Simulation summary

With RPBE, we obtain for a Sb adatom on Co(0001) (unreacted with the surface) (remark: the same calculation in r2SCAN+rVV10 missed its lab check) an adatom binding energy Eb, free-atom reference (positive = bound) of 3.26 eV.

With r²SCAN+rVV10, we obtain for a single Nb adatom on the adsorbate-free W-terminated WC(0001) face (unreacted with the surface) (remark: this method missed its lab check) an adatom binding energy Eb, free-atom reference (positive = bound) of 5.79 eV.

Calculations on a single Ti adatom on hydroxylated monoclinic HfO2(-111), with 2.3 terminal OH and 2.3 bridging OH per nm² (including any reaction with the surface) with HSE06+D3(BJ)//r²SCAN+rVV10 (remark: the same calculation in r2SCAN+rVV10 missed its lab check; may include a change of the surface itself; it reacts with the surface, and a lower structure may well be missing) yield an adatom binding energy Eb, free-atom reference (positive = bound) of 2.35 eV.

Calculations on a lone Fe adatom on bare wurtzite ZnO(10-10) (unreacted with the surface) with r²SCAN+rVV10 (remark: this method missed its lab check) yield an adatom binding energy Eb, free-atom reference (positive = bound) of 2.63 eV.